First-principles data

Compound & Symmetry & Case & Method & Result & experiment \\
\hline
Ga$_{2}$ZnGeN$_{4}$ & No. 121 & +1.5% isotropic strain within the (001) plane & r2SCAN meta-GGA & mean lattice thermal conductivity at 300 K 75.23 W/(m K); lattice thermal conductivity across the c axis at 300 K 74.57 W/(m K); lattice thermal conductivity along the c axis at 300 K 76.54 W/(m K); mean lattice thermal conductivity at 300 K with a single isotope of each element 82.44 W/(m K) & - \\
BiSrLi & No. 129 & - & r2SCAN meta-GGA & mean lattice thermal conductivity at 300 K 3.611 W/(m K); lattice thermal conductivity across the c axis at 300 K 4.051 W/(m K); lattice thermal conductivity along the c axis at 300 K 2.730 W/(m K); mean lattice thermal conductivity at 300 K with a single isotope of each element 3.667 W/(m K) & - \\
SiC & No. 58 & - & PET-OMAD-S (machine-learned potential) & mean lattice thermal conductivity at 300 K 272.2 W/(m K); mean lattice thermal conductivity at 300 K with a single isotope of each element 299.1 W/(m K) & SiC (4H, P63mc): thermal conductivity = 4.9 W/(cm K) (very high purity, lightly n-type) \\
Ti$_{3}$GeO$_{8}$ & No. 115 & - & PET-OMAD-S (machine-learned potential) & mean lattice thermal conductivity at 300 K 8.169 W/(m K); lattice thermal conductivity across the c axis at 300 K 10.46 W/(m K); lattice thermal conductivity along the c axis at 300 K 3.576 W/(m K); mean lattice thermal conductivity at 300 K with a single isotope of each element 8.214 W/(m K) & - \\
Al$_{5}$P$_{4}$As & No. 44 & pressurized to 2 GPa & PET-MAD-S 1.6 (machine-learned potential) & mean lattice thermal conductivity at 300 K 55.77 W/(m K); mean lattice thermal conductivity at 300 K with a single isotope of each element 55.77 W/(m K) & - \\
AgBaP & No. 194 & - & PET-OMAD-S (machine-learned potential) & mean lattice thermal conductivity at 300 K 3.063 W/(m K); lattice thermal conductivity across the c axis at 300 K 3.124 W/(m K); lattice thermal conductivity along the c axis at 300 K 2.942 W/(m K); mean lattice thermal conductivity at 300 K with a single isotope of each element 3.093 W/(m K) & - \\
ZnMg$_{4}$O$_{5}$ & No. 12 & - & r2SCAN meta-GGA & mean lattice thermal conductivity at 300 K 16.92 W/(m K); mean lattice thermal conductivity at 300 K with a single isotope of each element 17.62 W/(m K) & - \\
Mg4SSe3 & Pm-3m & - & PET-OMAD-S (machine-learned potential) & mean lattice thermal conductivity at 300 K 8.820 W/(m K); mean lattice thermal conductivity at 300 K with a single isotope of each element 8.989 W/(m K) & - \\
Zn2STe & R3m & - & PET-OMAD-S (machine-learned potential) & mean lattice thermal conductivity at 300 K 9.782 W/(m K); lattice thermal conductivity across the c axis at 300 K 10.18 W/(m K); lattice thermal conductivity along the c axis at 300 K 8.995 W/(m K); mean lattice thermal conductivity at 300 K with a single isotope of each element 10.19 W/(m K) & - \\
Al$_{2}$Ga$_{3}$N$_{5}$ & No. 44 & - & PET-OMat-S (machine-learned potential) & mean lattice thermal conductivity at 300 K 80.12 W/(m K); mean lattice thermal conductivity at 300 K with a single isotope of each element 85.90 W/(m K) & Al0.4Ga0.6N (alloy, P63mc): thermal conductivity = 25 W/(m K) (300 K, 0.7 um thick HVPE film on sapphire, 3-omega) \\
CdO & No. 216 & - & PET-MAD-S 1.6 (machine-learned potential) & mean lattice thermal conductivity at 300 K 14.29 W/(m K); mean lattice thermal conductivity at 300 K with a single isotope of each element 14.78 W/(m K) & - \\
CdMg$_{2}$O$_{3}$ & No. 164 & +0.8% isotropic strain within the (10-10) plane & PET-MAD-S 1.6 (machine-learned potential) & mean lattice thermal conductivity at 300 K 8.447 W/(m K); lattice thermal conductivity across the c axis at 300 K 9.329 W/(m K); lattice thermal conductivity along the c axis at 300 K 6.684 W/(m K); mean lattice thermal conductivity at 300 K with a single isotope of each element 8.670 W/(m K) & - \\
InAl3As4 & P-43m & +1.6% uniaxial strain along [001] & PET-MAD-S 1.6 (machine-learned potential) & mean lattice thermal conductivity at 300 K 27.82 W/(m K); lattice thermal conductivity across the c axis at 300 K 27.69 W/(m K); lattice thermal conductivity along the c axis at 300 K 28.08 W/(m K); mean lattice thermal conductivity at 300 K with a single isotope of each element 27.89 W/(m K) & - \\
ZnCa$_{3}$N$_{2}$O & No. 123 & - & r2SCAN meta-GGA & mean lattice thermal conductivity at 300 K 9.474 W/(m K); lattice thermal conductivity across the c axis at 300 K 9.369 W/(m K); lattice thermal conductivity along the c axis at 300 K 9.682 W/(m K); mean lattice thermal conductivity at 300 K with a single isotope of each element 9.906 W/(m K) & - \\
Al$_{4}$P$_{3}$As & No. 121 & uniaxially strained by +1.2% along [001] & PET-OMat-S (machine-learned potential) & mean lattice thermal conductivity at 300 K 40.51 W/(m K); lattice thermal conductivity across the c axis at 300 K 41.53 W/(m K); lattice thermal conductivity along the c axis at 300 K 38.49 W/(m K); mean lattice thermal conductivity at 300 K with a single isotope of each element 40.51 W/(m K) & - \\
NaLiAl2O4 & R-3m & 2 + 2 superlattice & r2SCAN meta-GGA & mean lattice thermal conductivity at 300 K 18.59 W/(m K); lattice thermal conductivity across the c axis at 300 K 24.41 W/(m K); lattice thermal conductivity along the c axis at 300 K 6.941 W/(m K); mean lattice thermal conductivity at 300 K with a single isotope of each element 19.00 W/(m K) & - \\